crystal; space group; case; functional; result
rhombohedral intermetallic Zr₇NbMo; #146; -; r2SCAN; magnetic moment 0.0 μB per atom
tetragonal lithium telluride Li₂Te; #129; -; HSE06; calculated band gap 2.7 eV
GeAs2Te4; Cm; (001) surface; r2SCAN+rVV10; surface energy 0.2 J/m²
BiIrS; P213; -; r2SCAN+rVV10; volume 20 Å³ per atom
monoclinic cesium silver aluminum telluride Cs₂AgAl₃Te₆; #15; -; r2SCAN; formation energy -0.8 eV per atom
Lu2MoO6; C2/c; (110) surface; r2SCAN+U; surface energy 0.9 J/m²
rhombohedral Ti₄SiN₃; #166; -; r2SCAN; "phonon-limited resistivity at 300 K along the best direction in r2SCAN 32.04 μΩ cm; ratio of the highest to the lowest resistivity by direction in r2SCAN 2.38; phonon-limited resistivity at 77 K by Ziman's formula in r2SCAN 3.10 μΩ cm; rise of the phonon-limited resistivity with temperature at 300 K in r2SCAN 0.441 % per K; Drude lifetime of the electrons at 300 K in r2SCAN 8.3 fs; plasma energy in r2SCAN 3.86 eV"
NaReO4; Cmcm; -; r2SCANh; volume 16 Å³ per atom
Mg2AsI6Br; P-1; -; r2SCAN with independent particles and HSE06's gap, at long wavelengths; "long-wave birefringence by independent particles 0.131; long-wave refractive index by independent particles 1.93"
tetragonal Be₃GeAs₂Te₂; #115; -; r2SCAN; volume 21 Å³ per atom
CoNiPt; Cmcm; -; r2SCAN; "largest atomic moment 2.13 μB; magnetisation 0.98 T; size of the spin polarisation at Fermi level 70 %; lead of parallel spins over the best other order 68 meV per magnetic atom"
tetragonal sodium zinc titanium sulfide Na₂ZnTiS₄; #82; -; r2SCAN; formation energy -1.3 eV per atom